Computed values

- Fe2AsI (No. 187): DFT-PBEsol enthalpy of formation 0.17 eV per atom
- InAlGa2O6 (No. 146): DFT-PBE enthalpy of formation -1.99 eV per atom
- Al2PAs (P3m1): DFT (LDA) enthalpy of formation -0.52 eV per atom
- PdPtGe2 (No. 26): DFT-PBEsol enthalpy of formation -0.51 eV per atom
- Ti2Te2P (No. 166): optB88-vdW enthalpy of formation -0.95 eV per atom
- PdNiSi2 (No. 11): DFT (LDA) (remark: doubtful: it includes the strain energy of another functional's geometry) enthalpy of formation -0.58 eV per atom
- Mo3Te2Se4, two-dimensional crystal: DFT-PBE enthalpy of formation -0.54 eV per atom
- Ta3CoW2Mo3 (No. 146): BLYP (remark: doubtful: it includes the strain energy of another functional's geometry) enthalpy of formation 0.02 eV per atom
- InGaO3 (No. 155): RPBE+D3 enthalpy of formation -1.59 eV per atom
- LaLuO3 (P3m1): PBE+D3(BJ) (remark: doubtful: it includes the strain energy of another functional's geometry) enthalpy of formation -3.53 eV per atom
- RbAuI2Br (P-1): MS2 (remark: doubtful: it includes the strain energy of another functional's geometry) enthalpy of formation -0.85 eV per atom
- Hf3S2Se2Te2 (No. 12): vdW-DF2 (remark: doubtful: it includes the strain energy of another functional's geometry) enthalpy of formation -1.28 eV per atom
- SnGe3Si8 (P1): PET-OMat-S (machine-learned potential) enthalpy of formation 0.04 eV per atom
- α-CdSO4: DFT-PBE enthalpy of formation -1.32 eV per atom; vs expt.: formation enthalpy = -933 kJ/mol, or -1.61 eV/atom (orthorhombic, 298 K)
- Na2La2Sb2O (No. 44): MACE-MPA-0 (machine-learned potential) enthalpy of formation -1.46 eV per atom
- GaB5Sb5As (Cm): DFT-PBE enthalpy of formation 0.34 eV per atom